Simulation summary

| Compound | Space group | System | Method | Remark | E_form [eV/atom] |
|---|---|---|---|---|---|
| RuTi3 | Immm | - | r2SCAN+SOC | doubtful: it includes the strain energy of another functional's geometry | -0.4 |
| Ti6C5 | C2/m | - | vdW-DF3-opt1 | doubtful: it includes the strain energy of another functional's geometry | -1.0 |
| CuGe3As4 | Pmn2_1 | - | SCAN+rVV10 | doubtful: it includes the strain energy of another functional's geometry | 0.0 |
| ordered K0.5Na1.5O | Imma | - | HSE06 | - | -1.1 |
| ReRb2Br6 | Fm-3m | - | LDA | not the ground state; doubtful: it includes the strain energy of another functional's geometry | -1.2 |
| CdGePAs | Cc | - | PBEsol | - | -0.1 |
| Ni4PdCo | P3m1 | - | AM05 | doubtful: it includes the strain energy of another functional's geometry | 0.1 |
| ZrPdGe | P21/m | - | r2SCAN | - | -1.0 |
| AlIn3SbAs3 | Amm2 | - | r2SCAN | - | -0.4 |
| Ga3PtSr | I4mm | - | MS0 | doubtful: it includes the strain energy of another functional's geometry | -0.7 |
| Al2AuAg | P-1 | - | MS1 | doubtful: it includes the strain energy of another functional's geometry | -0.4 |
| Ti8C4NO3 | R-3m | - | SevenNet-l3i5 (machine-learned potential) | - | -1.7 |
| RuBa3Sb2O6 | P-3m1 | - | HSE06 | doubtful: it includes the strain energy of another functional's geometry | -1.7 |
| Ge2SnF8 | C2/m | 2D sheet, 1-layer | rVV10 | - | -2.3 |
| Ag2GeTe3 | Cmc21 | - | r2SCAN | - | -0.1 |
| InPd2Zr | P4/mmm | - | HSE06 | doubtful: it includes the strain energy of another functional's geometry | -0.8 |